DFT results

We ran PBEsol on rescaled r2SCAN geometries on diffusion of interstitial P in orthorhombic TiSi$_2$ (space group Fddd) (P_Si at rest (Si ejected), cell setting with a shortest and c longest) (remark: not checked against measurements; the lowest interstitial has a host atom off its site, which may take a high barrier to reach; in the undisturbed crystal it would dissolve less, bind to vacancies more strongly and perhaps move faster; an unconverged hop may be higher) and found that its migration energy E$_m$ along [100] excluding zero-point energy is 0.39 eV and its E$_m$ along [100] (incl. r2SCAN ZPE) is 0.39 eV.